Task: estimate the PBEsol (partly with r²SCAN force constants) + T-matrix and Boltzmann transport result for Cl on N's site in wurtzite AlN (space group P63mc) (neutral, Cl relaxed off the site, 1e20 defects/cm³) (remark: the same calculation in r2SCAN missed its lab check; the change in the bonds probably reaches beyond the atoms calculated).
Answer: mean defect-induced phonon scattering rate at 2 THz 15 ns⁻¹, mean defect-induced phonon scattering rate at 3 THz 470 ns⁻¹, mean defect-induced phonon scattering rate at 4 THz 150 ns⁻¹, mean defect-induced phonon scattering rate at 6 THz 190 ns⁻¹, mean defect-induced phonon scattering rate at 8 THz 170 ns⁻¹ and mean defect-induced phonon scattering rate at 12 THz 200 ns⁻¹